| crystal | symmetry | system | method | result | expt. |
|---|---|---|---|---|---|
| Mo1 O9 Te1 W1 | P2/m, no. 10 | - | PET-OMat-S (machine-learned potential) | K0 152 GPa | - |
| B2 MnZn | Pm-3m | - | DFT-PBEsol | maximum spin magnetic moment on a single atom 3.370 Bohr magnetons | Mn0.50Zn0.50 (alloy, β1, CsCl type, Pm-3m): ordered moment 3.4 μB (for Mn, canted, total Mn moment, neutron diffraction) |
| Mn2 Ni5 Pt1 | P4/mmm, no. 123 | - | PET-OMat-S (machine-learned potential) | mean atomic volume 11.9 Å^3/atom | - |
| Ge1 Pb1 Si10 | Cm, no. 8 | - | MACE-MPA-0 (machine-learned potential) | K0 74 GPa | - |
| Na3 Ni1 O6 V2 | P-1, no. 2 | - | PBE+U | unit cell dimension a 3.071 Å; unit-cell edge length b 6.440 Å; length of lattice vector c 7.055 Å | - |
| Ga2 Nb1 O8 Ta1 | I-4m2, no. 119 | - | DFT (LDA) | effective mass of electrons 1.35 m0 | - |
| SrSnBr4 | P4/nmm | - | DFT (LDA) | effective mass of electrons 0.53 m0 | - |
| Se1 Te3 W2 | P3m1, no. 156 | P = 6 GPa | PBE+D3(BJ) | calculated bandgap 0.33 eV | - |
| Hf3 N8 Si3 | P-6, no. 174 | - | DFT (LDA) | calculated direct gap Eg,dir 2.352 eV | - |
| Al7 Ni1 Pt2 Ru4 | P4mm, no. 99 | P = 6 GPa | LDA (VWN) | calculated bandgap 0.00 eV | - |
| Mg6 Se1 Te5 | P3m1, no. 156 | sheared by +3.6% between the [1-100] and [0001] axes | DFT-PBE | mean NN distance 2.751 Å; distance from magnesium to the closest atom in its first coordination shell 2.588 Å; longest Mg bond length in the first coordination shell 2.824 Å | - |
| Ga2S3 | P61 | at 2 GPa | PBE0@PBE | calculated direct gap Eg,dir 4.245 eV | Ga2S3 (α, monoclinic, Cc) at ambient pressure: optical gap 3.44 eV |